Calculated properties

crystal & symmetry & theory & formation energy [eV per atom] \\
\hline
La-Ru-Cu compound LaRuCu & Imma, orthorhombic & DFT-r2SCAN & -0.18 \\
neodymium zinc germanide (Nd2Zn15Ge2) & R-3m, rhombohedral & DFT-r2SCAN & -0.23 \\
Cu-Ag compound CuAg3 & C2/m, monoclinic & DFT-r2SCAN & 0.06 \\
calcium niobium fluoride (CaNbF6) & C2, monoclinic & DFT-r2SCAN & -3.62 \\
Ca2Pd2P & C2/c & DFT-r2SCAN & -0.89 \\
Cu6Au5In & Cmmm & DFT-r2SCAN & -0.06 \\
C11H16O2S5 & P2_1, monoclinic & r2SCAN+rVV10 & -0.13 \\
Ti-V-Pd compound Ti2VPd & Ama2, orthorhombic & DFT-r2SCAN & -0.30 \\
Nb5Mo4Pd & P4/mmm & DFT-r2SCAN & -0.13 \\
Y2VCoSi2C & Cm, monoclinic & DFT-r2SCAN & -0.69 \\
ytterbium iridium fluoride (YbIrF6) & Fm-3m, cubic & DFT-r2SCAN & -2.77 \\
Tb-Au-Bi compound Tb5Au2Bi & I4/mcm, tetragonal & DFT-r2SCAN & -0.82 \\
Mg-Au compound MgAu2 & I4/mmm, tetragonal & DFT-r2SCAN & -0.47 \\
Fe-Rh compound Fe15Rh & Pm-3m, cubic & DFT-r2SCAN & -0.04 \\
Tl2Ra3O5Cl2 & I4/mmm, tetragonal & DFT-r2SCAN & -2.01 \\
Hf3NiP2 & Pnma & DFT-r2SCAN & -1.13 \\
C14H18Cl2N6O6Pd & P-1, triclinic & r2SCAN+rVV10 & -0.15 \\
La-Pd-Ag-In compound La3Pd2AgIn3 & P-62m, hexagonal & DFT-r2SCAN & -0.78 \\
Sr-Au-Sn compound Sr3Au3Sn2 & Cmcm, orthorhombic & DFT-r2SCAN & -0.73 \\
Cs2MnVBr6 & Fm-3m & r2SCAN+U+rVV10 & -1.58 \\
francium sodium lutetium chloride (Fr2NaLuCl6) & Fm-3m, cubic & r2SCAN+rVV10 & -2.50 \\
ScPt8 & I4/mmm & DFT-r2SCAN & -0.52 \\
neodymium gold antimonide (NdAuSb2) & P4/nmm, tetragonal & r2SCAN+rVV10 & -0.81 \\
Ni5Pd5Pt2 & C2/m & DFT-r2SCAN & -0.02 \\
cesium vanadium oxide (CsV2O5) & P2_1/c, monoclinic & r2SCAN+U & -2.47 \\
Mg-Ir-Cu compound Mg8IrCu2 & C2/m, monoclinic & DFT-r2SCAN & -0.12 \\
barium silver titanium fluoride (BaAg2TiF8) & P2/m, monoclinic & DFT-r2SCAN & -2.96 \\
Sr-Zn-Sn compound Sr2Zn5Sn & Cmcm, orthorhombic & DFT-r2SCAN & -0.33 \\
Sc-Ru-Au compound Sc2RuAu & Fm-3m, cubic & DFT-r2SCAN & -0.71 \\
sodium iron chromium oxide (NaFeCr2O8) & C2/m, monoclinic & r2SCAN+U & -1.77 \\
Fe-Co-Ga compound FeCo5Ga6 & Immm, orthorhombic & DFT-r2SCAN & -0.14 \\
As2Te2O9 & Cc, monoclinic & DFT-r2SCAN & -1.15 \\